Task: estimate the RPBE on r2SCAN geometries result for P on Nb's site in amorphous NbN (mean over sites) (remark: not checked against measurements; a learned potential made the glass; only 2 sites gave a value; sites were chosen for an easy hop of the host's atom).
Answer: binding energy to a neighbouring Nb vacancy (positive if they attract) -0.03 eV and activation energy of the vacancy hop relative to Nb's own (barrier difference less binding) -0.45 eV

Q: What does DFT (r2SCAN) give for an In atom (bonded to 5 O; to 6 O without the defect; 3.10 Å from the defect) at interstitial H (charge -1; as a hydroxyl; nearest metals In at 2.5 Å, In at 2.7 Å, In at 2.8 Å, In at 2.9 Å and In at 2.9 Å) in amorphous In2O3 (remark: such values missed their lab check, which had only other elements; a learned potential made the glass; it may ionize in a larger cell; metals trap two of the electrons, and in HSE06 such forms are almost never as stable as charge +1; includes a lasting rearrangement of the glass)?
A: The quadrupole coupling C_Q of ¹¹⁵In is 216 MHz and the field-gradient asymmetry η is 0.45.

Q: What does r2SCAN on r2SCAN+rVV10 geometries give for a Mo atom (bonded to 5 Cl, and to O of the surface) of intact adsorbed MoCl5 on α-cristobalite SiO2(101) with 4.9 single silanols per nm² (coverage 0.61 per nm²)?
A: The Bader charge of Mo (ground state) is 2.12 e, the Bader charge of Mo (with the core hole, counting its charge) is 1.78 e, the local spin moment of Mo (ground state) is 0.84 μB, the local spin moment of Mo (with the core hole) is 0.78 μB and the adsorbate's gain of Bader electrons with the core hole (which overstates the charge transfer) is 0.21.

Task: estimate the LAK on r2SCAN geometries result for an O atom (of a hydroxyl; neighbours Zn at 1.99 Å (which has 4 O), In at 2.23 Å (6 O), In at 2.35 Å (5 O); H at 0.980 Å; 0.98 Å from the defect) at interstitial H (charge -1; as a hydroxyl; nearest metals Zn at 2.2 Å, Zn at 2.2 Å, Zn at 2.6 Å, In at 2.7 Å and In at 2.9 Å) in amorphous In-Zn mixed oxide with a molar In-to-Zn ratio of 1:2 (remark: such values missed their lab check; a learned potential made the glass; it may ionize in a larger cell; metals trap two of the electrons, and in HSE06 such forms are almost never as stable as charge +1).
Answer: quadrupole coupling C_Q of ¹⁷O -5.87 MHz and field-gradient asymmetry η 0.24